With HSE06 on r2SCAN geometries, we obtain for an O atom (bonded to 1 In, 2 Ga and 1 Zn; 2.76 Å from the defect) at an O vacancy (charge 0; the missing O was bonded to 1 Ga and 3 Zn; nearest metals Zn at 1.5 Å, Ga at 1.6 Å, Zn at 2.2 Å, Zn at 2.6 Å and Zn at 2.8 Å) in a-In–Ga–Zn–O with cation ratio In:Ga:Zn = 1:1:4 (remark: such values missed their lab check; a learned potential made the glass; includes a lasting rearrangement of the glass) a C_Q (e²qQ/h) of ¹⁷O of -1.20 MHz.

With HSE06 on r2SCAN geometries, we obtain for an O atom (bonded to 1 In and 3 Zn; 2.67 Å from the defect) at an O vacancy (charge +2; the missing O was bonded to 3 In and 1 Zn; nearest metals In at 2.4 Å, In at 2.6 Å, Zn at 2.8 Å, In at 3.2 Å and Zn at 3.3 Å) in low-density amorphous InGaZnO₄ (5.24 g/cm³) (remark: such values missed their lab check; a learned potential made the glass; includes a lasting rearrangement of the glass) a C_Q (e²qQ/h) of ¹⁷O of -2.61 MHz.

Calculations on an O atom (bonded to 2 In, 1 Ga and 1 Zn; 3.17 Å from the defect) at an O vacancy (charge 0; the missing O was bonded to 1 In, 1 Ga and 2 Zn; nearest metals Ga at 1.7 Å, Zn at 1.9 Å, Zn at 2.0 Å, In at 2.9 Å and Ga at 3.2 Å) in a-In–Ga–Zn–O with cation ratio In:Ga:Zn = 4:2:3 with HSE06 on r2SCAN geometries (remark: such values missed their lab check; a learned potential made the glass) yield a C_Q (e²qQ/h) of ¹⁷O of -4.33 MHz.

Calculations on an O atom (bonded to 1 In and 3 Zn; 3.20 Å from the defect) at interstitial H (charge -1; as a hydroxyl; nearest metals Zn at 2.2 Å, In at 2.4 Å, Zn at 2.5 Å, In at 2.6 Å and Zn at 2.6 Å) in amorphous In-Zn-O with In:Zn = 1:3 with r2SCAN meta-GGA (remark: such values missed their lab check; a learned potential made the glass; it may ionize in a larger cell; metals trap two of the electrons, and in HSE06 such forms are almost never as stable as charge +1; includes a lasting rearrangement of the glass) yield a C_Q (e²qQ/h) of ¹⁷O of 1.62 MHz and a quadrupolar asymmetry parameter η_Q of 0.42.

With LAK on r2SCAN geometries, we obtain for an O atom (bonded to 3 In; 2.81 Å from the defect) at interstitial H (charge -1; as a hydroxyl; nearest metals Ga at 2.7 Å, Zn at 2.7 Å, In at 2.9 Å, In at 2.9 Å and In at 3.1 Å) in a-In–Ga–Zn–O with cation ratio In:Ga:Zn = 2:2:1 (remark: such values missed their lab check; a learned potential made the glass; metals trap two of the electrons, and in HSE06 such forms are almost never as stable as charge +1) a C_Q (e²qQ/h) of ¹⁷O of 4.99 MHz.

With LAK on r2SCAN geometries, we obtain for an O atom (bonded to 3 In; 2.90 Å from the defect) at an O vacancy holding two H (charge +2; as one H on metal and a hydroxyl; the missing O was bonded to 1 In and 2 Ga; nearest metals In at 1.8 Å, Ga at 1.8 Å, Ga at 2.7 Å, Ga at 2.9 Å and Ga at 3.5 Å) in amorphous In-Ga-O with In:Ga = 3:1 (remark: such values missed their lab check; a learned potential made the glass) a C_Q (e²qQ/h) of ¹⁷O of -2.57 MHz.

Calculations on an O atom (bonded to 3 In and 1 Zn; 2.43 Å from the defect) at an O vacancy holding one H (charge -1; as H on metal; the missing O was bonded to 3 In and 1 Zn; nearest metals In at 1.7 Å, In at 2.3 Å, In at 2.5 Å, In at 2.5 Å and Zn at 3.5 Å) in amorphous In-Zn oxide (In:Zn = 1:1) with LAK on r2SCAN geometries (remark: such values missed their lab check; a learned potential made the glass; it may ionize in a larger cell; metals trap two of the electrons, and in HSE06 such forms are almost never as stable as charge +1) yield a C_Q (e²qQ/h) of ¹⁷O of -1.32 MHz.

With HSE06 on r2SCAN geometries, we obtain for an O atom (bonded to 2 Ga and 1 Zn; 2.87 Å from the defect) at an O vacancy holding one H (charge +1; as H on metal; the missing O was bonded to 3 Ga; nearest metals Ga at 1.9 Å, Ga at 2.3 Å, Ga at 2.3 Å, Zn at 2.5 Å and Ga at 3.4 Å) in amorphous In-Ga-Zn oxide (In:Ga:Zn = 1:2:1) (remark: such values missed their lab check; a learned potential made the glass) a C_Q (e²qQ/h) of ¹⁷O of 4.79 MHz.

Calculations on an O atom (bonded to 3 In and 1 Ga; 3.70 Å from the defect) at interstitial H (charge +1; as a hydroxyl; nearest metals Ga at 2.4 Å, Ga at 2.5 Å, In at 2.5 Å, In at 2.6 Å and Ga at 3.1 Å) in amorphous In-Ga-O with In:Ga = 1:1 with HSE06 on r2SCAN geometries (remark: such values missed their lab check; a learned potential made the glass) yield a C_Q (e²qQ/h) of ¹⁷O of 1.94 MHz.

Calculations on an O atom (bonded to 1 Ga and 3 Zn at 1.84 to 2.10 Å) in amorphous Ga-Zn-O with Ga:Zn = 1:2 (quenched sample no. 1, free of defects) with r2SCAN meta-GGA (remark: such values missed their lab check; a learned potential made the glass) yield a C_Q (e²qQ/h) of ¹⁷O of -1.99 MHz and a quadrupolar asymmetry parameter η_Q of 0.81.

Calculations on an O atom (bonded to 1 In, 1 Ga and 1 Zn; 3.66 Å from the defect) at interstitial H (charge -1; as H on metal; nearest metals Zn at 1.6 Å, In at 2.1 Å, Zn at 2.6 Å, Zn at 2.7 Å and Zn at 3.1 Å) in amorphous In-Ga-Zn oxide (In:Ga:Zn = 3:1:2) with HSE06 on r2SCAN geometries (remark: such values missed their lab check; a learned potential made the glass; usually not the lowest form at this charge) yield a C_Q (e²qQ/h) of ¹⁷O of 5.50 MHz.

With HSE06 on r2SCAN geometries, we obtain for an O atom (of a hydroxyl; neighbours Ga at 1.85 Å (which has 4 O), Zn at 2.12 Å (5 O); H at 0.968 Å; 0.97 Å from the defect) at interstitial H (charge +1; as a hydroxyl; nearest metals Ga at 2.4 Å, Zn at 2.5 Å, Zn at 2.8 Å, Zn at 2.9 Å and Zn at 2.9 Å) in a-In–Ga–Zn–O with cation ratio In:Ga:Zn = 1:3:2 (remark: such values missed their lab check; a learned potential made the glass) a C_Q (e²qQ/h) of ¹⁷O of 7.33 MHz and a quadrupolar asymmetry parameter η_Q of 0.73.

Calculations on an O atom (bonded to 1 In, 1 Ga and 2 Zn; 3.44 Å from the defect) at an O vacancy (charge 0; the missing O was bonded to 2 In and 1 Zn; nearest metals In at 1.3 Å, In at 2.2 Å, Zn at 2.8 Å, Ga at 3.2 Å and In at 3.5 Å) in a-In–Ga–Zn–O with cation ratio In:Ga:Zn = 3:1:1 with r2SCAN meta-GGA (remark: such values missed their lab check; a learned potential made the glass; includes a lasting rearrangement of the glass; the sign means little, as η is near 1) yield a C_Q (e²qQ/h) of ¹⁷O of 2.14 MHz and a quadrupolar asymmetry parameter η_Q of 0.96.